First-principles data

Within r2SCAN, a neutral Cd vacancy in KAuCd2 (space group Cmcm) is found to have a vacancy-induced change in total magnetic moment of 0.00 Bohr magnetons. A substitutional Cr impurity at the Si site in CdZnSi2P4 (space group I-4) was studied in r²SCAN, against HSE06's band edges, where its donor ionization energy equals 1.90 eV, its acceptor level position above E_v equals 1.28 eV, its deepest defect transition level, from the nearer of the VBM and CBM equals 0.85 eV, its defect emission peak energy equals 1.05 eV and its defect capture barrier E_b (classical) equals 1.22 eV. hcp Co (space group P63/mmc) was studied in r2SCAN, where its total magnetic moment per atom equals 1.75 Bohr magnetons per atom. When Co (P63/mmc) is measured, the saturation moment per atom is 1.7 μB (0 K). Within HSE06, Ti3O(PO4)3 (space group P21/m) is found to have a calculated minimum direct band gap of 1.80 eV. Within r²SCAN+U, Cr8Hf7MoF48 (space group I4/mmm) (remark: the magnetic order is undecided) is found to have a total magnetic moment per atom of 0.05 Bohr magnetons per atom. The (110) surface of Ru4Al3B2 (space group P4/mmm) was studied in r2SCAN, where its workfunction equals 4.93 eV. A dilute Be dopant in IrB2 (space group Pmmn) was studied in PBEsol, where its dilute heat of solution of Be equals -0.56 eV, its ΔH_sol(Be) at saturation equals 0.68 eV and its volume change per Be solute atom equals 1.6 Å3. ZrAl2Ge (space group P4/mmm) was studied in r2SCAN, where its mass per unit volume equals 5.22 g cm⁻³, its cohesive energy equals 4.55 eV/atom and its D(E_F) equals 0.415 per eV per atom.